{"formula": "OH-terminated amorphous SiO2 (4.1 OH nm⁻²)", "case": "reaction O-H* + Ru(acac)3 → O-Ru(acac)2* + Hacac (Ru(acac)3 = tris(acetylacetonato)ruthenium) at a full inhibitor layer of acetic acid (bound by AcOH + OH* → C2H3O2* + H2O; 3.4 per nm²), less one molecule per cell,, in-plane cell area 1.45 nm²", "xc": "HSE06-D3(BJ)//r2SCAN+rVV10", "remark": "not checked against measurements; one patch of a glass that a learned potential made; the slab has a lower form; the top may be a constrained point on the way into the layer", "ETS − E(separated reactants) [eV]": 0.54}
{"formula": "amorphous Ta2O5 with 4.7 OH per nm²", "case": "reaction HfI4 → HfI3* + I*, 1.27 nm² cell", "xc": "optB88-vdW//r2SCAN+rVV10", "remark": "r2SCAN+rVV10 missed its lab check on barriers; a lower path may exist; one patch of a glass that a learned potential made; the saddle covers only part of the step; the slab has a lower form", "ETS − E(separated reactants) [eV]": -1.57}
{"formula": "OH-terminated amorphous Al2O3 (7.2 OH nm⁻²)", "case": "reaction [C2H3O2]* + WF6 → F* + [C2H3O2]WF5* at a full inhibitor layer of acetic acid (bound by AcOH + OH* → C2H3O2* + H2O; 5.4 per nm²), in-plane cell area 1.11 nm²", "xc": "rev-vdW-DF2//r2SCAN+rVV10", "remark": "not checked against measurements; an unconfirmed saddle; one patch of a glass that a learned potential made; other bonds change too; the reference layer relaxed to a lower form; the slab has a lower form", "ETS − E(separated reactants) [eV]": 1.18, "activation energy from the adsorbed state [eV]": 1.46}
{"formula": "native cobalt oxide, modelled as wurtzite CoO(0001) with 5.7 bridging OH/nm²", "case": "reaction O-H* + HfCl4 → O-HfCl3* + HCl at a full inhibitor layer of acetylacetone (enol) (bound by Hacac + OH* → C5H7O2* + H2O; 2.8 per nm²), in-plane cell area 1.40 nm²", "xc": "optB88-vdW//r2SCAN+rVV10", "remark": "not checked against measurements; from a constrained structure, not a true saddle; the products lie above the transition state; this method nearly closes the oxide's gap", "ETS − E(separated reactants) [eV]": -1.53, "change in transition-state energy due to the inhibitor (inhibited − uninhibited, most favorable site on each) [eV]": 0.74}
{"formula": "amorphous Si3N4 with 4.3×10¹⁴ cm⁻² NH2 and 4.3×10¹⁴ cm⁻² NH", "case": "reaction N-H* + MoO2Br2 → N-MoO2Br* + HBr at a full inhibitor layer of acetylacetone (enol) (bound by Hacac + NH2* → C5H7O2* + NH3; 3.4 per nm²), in-plane cell area 1.16 nm²", "xc": "HSE06-D3(BJ)//r2SCAN+rVV10", "remark": "not checked against measurements; a higher saddle may lie on the way; an unconfirmed saddle; its edge-sharing tetrahedra may be unusually reactive; one patch of a glass that a learned potential made; the slab has a lower form", "ETS − E(separated reactants) [eV]": 1.35, "activation energy from the adsorbed state [eV]": 2.37, "change in transition-state energy due to the inhibitor (inhibited − uninhibited, most favorable site on each) [eV]": 2.54}
{"formula": "hydrogenated amorphous silicon carbonitride (SiCN:H) with 39% H (modelled as Si36N22C28H54)", "case": "reaction Si-N + HF → Si-F + H-N of one molecule with one Si-N bond, mean over 3 typical bonds", "xc": "rev-vdW-DF2 on r2SCAN+rVV10 geometries", "remark": "barely checked against measurements; the glass is a bond-switching model; probably about 0.2 eV too low, to judge by coupled cluster on molecules; at some sites the attacked bond doesn't fully break; at some sites a higher saddle may lie on the way", "energy of the transition state with respect to the separated reactants (free molecule and glass) [eV]": 0.78, "reaction barrier measured from the molecule's most stable state beside the bond [eV]": 1.25}
{"formula": "clean TiN(100) surface", "case": "reaction [C6H5N]H* + Hf(NMe2)4 → [C6H5N]Hf(NMe2)3* + HNMe2 (Hf(NMe2)4 = tetrakis(dimethylamido)hafnium) at a full inhibitor layer of aniline (bound by aniline → C6H6N* + ½ H2; 4.5 per nm²), less one molecule per cell,, in-plane cell area 1.78 nm²", "xc": "r2SCAN+rVV10", "remark": "not checked against measurements; from a constrained structure, not a true saddle", "ETS − E(separated reactants) [eV]": 0.68, "activation energy from the adsorbed state [eV]": 1.38}
{"formula": "clean Cu(111) surface", "case": "reaction [C6H6N]* + SiH2I2 → I* + [C6H6N]SiH2I at a full inhibitor layer of aniline (bound by aniline → C6H6N* + ½ H2; 5.4 per nm²), less one molecule per cell,, in-plane cell area 1.48 nm²", "xc": "rev-vdW-DF2//r2SCAN+rVV10", "remark": "not checked against measurements; the top may be a constrained point on the way into the layer", "ETS − E(separated reactants) [eV]": 0.67}
{"formula": "OH-terminated amorphous InGaZnO4 (6.9 OH nm⁻²)", "case": "reaction O-H* + Ru(tmm)(CO)3 → O-Ru(CO)3(tmm·H)* (Ru(tmm)(CO)3 = tricarbonyl(trimethylenemethane)ruthenium) at a full inhibitor layer of (dimethylamino)trimethylsilane (bound by SiMe3(NMe2) + H* → SiC3H9* + C2H7N; 3.4 per nm²), in-plane cell area 1.16 nm²", "xc": "HSE06-D3(BJ)//r2SCAN+rVV10", "remark": "not checked against measurements; a surface atom is drawn up, over an unknown barrier; from a constrained structure, not a true saddle; one patch of a glass that a learned potential made; the slab has a lower form", "ETS − E(separated reactants) [eV]": 3.16, "activation energy from the adsorbed state [eV]": 3.62, "change in transition-state energy due to the inhibitor (inhibited − uninhibited, most favorable site on each) [eV]": 2.81}
{"formula": "amorphous MoO3, OH coverage 4.1 nm⁻² (native MoOx model)", "case": "reaction O-H* + MoCl5 → O-MoCl4* + HCl at a full inhibitor layer of 3-hexyne (bound by hexyne + H* → C6H11*; 2.7 per nm²), in-plane cell area 1.46 nm²", "xc": "HSE06-D3(BJ)//r2SCAN+rVV10", "remark": "not checked against measurements; a higher saddle may lie on the way; from a constrained structure, not a true saddle; one patch of a glass that a learned potential made; the products lie above the transition state", "ETS − E(separated reactants) [eV]": 0.06, "change in transition-state energy due to the inhibitor (inhibited − uninhibited, most favorable site on each) [eV]": 0.18}
{"formula": "hydroxylated m-ZrO2(-111) with 4.5 bridging OH/nm²", "case": "reaction O-H* + Ru(tmm)(CO)3 → O-Ru(CO)3(tmm·H)* (Ru(tmm)(CO)3 = tricarbonyl(trimethylenemethane)ruthenium) at a full inhibitor layer of acetylacetone (enol) (bound by Hacac + OH* → C5H7O2* + H2O; 3.0 per nm²), in-plane cell area 1.33 nm²", "xc": "ωB97M-V//r2SCAN+rVV10", "remark": "not checked against measurements; from a constrained structure, not a true saddle", "ETS − E(separated reactants) [eV]": 3.13, "activation energy from the adsorbed state [eV]": 3.65, "change in transition-state energy due to the inhibitor (inhibited − uninhibited, most favorable site on each) [eV]": 2.68}
{"formula": "bare W(110)", "case": "reaction Hf(NMe2)4 → C8H23HfN4* + H* (by C-H scission; Hf(NMe2)4 = tetrakis(dimethylamido)hafnium) at a full inhibitor layer of butanoic acid (bound by nPrCOOH → C4H7O* + O* + ½ H2; 4.0 per nm²), 1.48 nm² cell", "xc": "r2SCAN+rVV10", "remark": "not checked against measurements; an unconfirmed saddle", "ETS − E(separated reactants) [eV]": -0.11, "activation energy from the adsorbed state [eV]": 0.87, "change in transition-state energy due to the inhibitor (inhibited − uninhibited, most favorable site on each) [eV]": 3.51}
{"formula": "porous OSG (SiCOH) with CH3/Si = 2/3 (Si27C18O45H54 cell)", "case": "reaction Si-O + NH3 → Si-NH2 + H-O of one molecule with one Si-O bond, attack at the Si of one SiO3C1 unit, 1.62 Å bond taken as typical, leaving O shared by 2 Si with a bridging angle of 141°", "xc": "rev-vdW-DF2 on r2SCAN+rVV10 geometries", "remark": "barely checked against measurements; the glass is a bond-switching model; probably about 0.2 eV too low, to judge by coupled cluster on molecules", "energy of the transition state with respect to the separated reactants (free molecule and glass) [eV]": 1.51, "reaction barrier measured from the molecule's most stable state beside the bond [eV]": 1.79}
{"formula": "amorphous SiOCN network in which 11% of the atoms are hydrogen (simulation cell Si40O40N18C10H14)", "case": "reaction Si-C + HF → Si-F + H-C of one molecule with one Si-C bond, at one 1.84 Å bond picked for a low transition state, with the attacked Si bonded to 2 O, 1 N and 1 C, and the leaving C to 4 Si at angles of 96°, 103° and 119° to the bond", "xc": "r2SCAN+rVV10", "remark": "barely checked against measurements; the glass is a bond-switching model; other bonds change too; probably about 0.2 eV too low, to judge by coupled cluster on molecules; the highest of 2 saddles; the H passes by way of another atom; a higher saddle may lie on the way", "energy of the transition state with respect to the separated reactants (free molecule and glass) [eV]": 0.82, "reaction barrier measured from the molecule's most stable state beside the bond [eV]": 1.34}
{"formula": "Cu2O(100) with a bridging OH density of 5.6 nm⁻², as a model of the native oxide on Cu", "case": "reaction O-[C3H9Si]* + Ru(EtCp)2 → O-Ru(EtCp)* + [C3H9Si]EtCp (Ru(EtCp)2 = bis(ethylcyclopentadienyl)ruthenium) at a full inhibitor layer of (dimethylamino)trimethylsilane (bound by SiMe3(NMe2) + H* → SiC3H9* + C2H7N; 2.8 per nm²), less one molecule per cell,, in-plane cell area 1.43 nm²", "xc": "r2SCAN+rVV10", "remark": "not checked against measurements; from a constrained structure, not a true saddle", "ETS − E(separated reactants) [eV]": 4.24, "activation energy from the adsorbed state [eV]": 5.11}
{"formula": "disordered RuO2 on Ru(0001) with an OH density of 3.8 nm⁻² (ruthenium native-oxide model)", "case": "reaction HfCl4 → HfCl3* + Cl* at a full inhibitor layer of (dimethylamino)trimethylsilane (bound by SiMe3(NMe2) + H* → SiC3H9* + C2H7N; 2.5 per nm²), less one molecule per cell,, in-plane cell area 1.57 nm²", "xc": "r2SCAN+rVV10", "remark": "not checked against measurements; one patch of a glass that a learned potential made", "ETS − E(separated reactants) [eV]": -0.97, "activation energy from the adsorbed state [eV]": 1.52, "change in transition-state energy due to the inhibitor (inhibited − uninhibited, most favorable site on each) [eV]": 1.23, "ΔE_rxn (separated reactants → adsorbed products) [eV]": -2.07}